| Formula | Space group | Theory | Result |
|---|---|---|---|
| Ni2Mo3O8 | P63mc | r2SCAN+U | elastic constant (C11) 365 GPa; elastic constant (C12) 143 GPa; elastic constant (C13) 119 GPa; elastic constant (C33) 261 GPa; elastic constant (C44) 28.2 GPa |
| Sc3Mg2Ni2 | Cmmm | DFT-r2SCAN | elastic constant (C44) 39.4 GPa; elastic constant (C55) 47.8 GPa; elastic constant (C66) 55.7 GPa |
| ordered Ga0.125Al0.875N | Cm, no. 8 | DFT-r2SCAN | elastic constant (C46) -0.8 GPa |
| Ca1 Cu6 Sn2 | P4/mmm, no. 123 | DFT-r2SCAN | elastic constant (C11) 155 GPa; elastic constant (C12) 27.5 GPa; elastic constant (C13) 64.6 GPa; elastic constant (C33) 150 GPa; elastic constant (C44) 41.7 GPa; elastic constant (C66) 9.1 GPa |
| In3 Pd12 W1 | P4/mmm, no. 123 | DFT-r2SCAN | elastic constant (C11) 240 GPa; elastic constant (C12) 142 GPa; elastic constant (C13) 144 GPa; elastic constant (C33) 224 GPa; elastic constant (C44) 81.7 GPa; elastic constant (C66) 92.3 GPa |
| In1 Nb2 Zn1 | I4/mmm, no. 139 | DFT-r2SCAN | elastic constant (C11) 171 GPa; elastic constant (C12) 173 GPa; elastic constant (C13) 99.2 GPa; elastic constant (C33) 220 GPa; elastic constant (C44) 98.5 GPa; elastic constant (C66) 117 GPa |
| Au1 Ir2 Zn3 | Cmmm, no. 65 | DFT-r2SCAN | elastic constant (C11) 319 GPa; elastic constant (C12) 119 GPa; elastic constant (C13) 171 GPa; elastic constant (C22) 300 GPa; elastic constant (C23) 167 GPa; elastic constant (C33) 251 GPa |
| mohite (dicopper tin trisulfide) | - | DFT-r2SCAN | elastic constant (C44) 24.4 GPa; elastic constant (C55) 25.6 GPa; elastic constant (C66) 34.9 GPa; elastic constant (C15) 11.8 GPa; elastic constant (C25) -11.1 GPa; elastic constant (C35) -0.4 GPa |
| LaCu3S3 | R-3 | DFT-r2SCAN | elastic constant (C15) -9.3 GPa |
| N1 Nb1 Ti4 | C2/c, no. 15 | DFT-r2SCAN | elastic constant (C46) -0.4 GPa |
| C7H7CuNO6 | C2/c | r2SCAN+rVV10 | elastic constant (C46) -1.1 GPa |
| Cr8 Mo1 Ta3 | P3m1, no. 156 | DFT-r2SCAN | elastic constant (C11) 376 GPa; elastic constant (C12) 209 GPa; elastic constant (C13) 200 GPa; elastic constant (C33) 393 GPa; elastic constant (C44) 73.9 GPa; elastic constant (C14) 2.1 GPa |
| Pd7 Sc1 | Fm-3m, no. 225 | DFT-r2SCAN | elastic constant (C11) 210 GPa; elastic constant (C12) 154 GPa; elastic constant (C44) 85.3 GPa |
| Ba2 P1 Sb1 Zn1 | P21/m, no. 11 | r2SCAN+rVV10 | elastic constant (C44) 27.2 GPa; elastic constant (C55) 13.0 GPa; elastic constant (C66) 17.6 GPa; elastic constant (C15) 3.9 GPa; elastic constant (C25) -2.0 GPa; elastic constant (C35) 3.2 GPa |
| Cu1 Ga1 Se1 Te1 | I212121, no. 24 | r2SCAN+rVV10 | elastic constant (C44) 40.2 GPa; elastic constant (C55) 39.2 GPa; elastic constant (C66) 41.3 GPa |
| Ag1 N7 P4 | Pmn21, no. 31 | DFT-r2SCAN | elastic constant (C11) 242 GPa; elastic constant (C12) 54.1 GPa; elastic constant (C13) 39.1 GPa; elastic constant (C22) 239 GPa; elastic constant (C23) 29.3 GPa; elastic constant (C33) 292 GPa |